DFT results

## O vacancy with added S near the amorphous SiO2/amorphous InGaZnO4 interface (model 2), 6.6 Å into the amorphous InGaZnO4 from interface 1
r2SCAN results
remark: one site in one model; the glass itself may hold the carrier; the same calculation in HSE06 missed its lab check
thermodynamic transition level ε(+2/0) relative to the valence band maximum of amorphous InGaZnO4: 0.56 eV

## near-interface C_O plus F in an a-Al2O3/a-InGaZnO4 stack, 1.2 Å into the amorphous InGaZnO4 from interface 1
HSE06 results
remark: one site in one model; one charge is only metastable; the glass itself may hold the carrier; a nearby site is lower; a lower state of another sort isn't counted; includes a wider rearrangement of the stack; this method missed its lab check
thermodynamic transition level ε(+3/+1) relative to the valence band maximum of amorphous InGaZnO4: 3.45 eV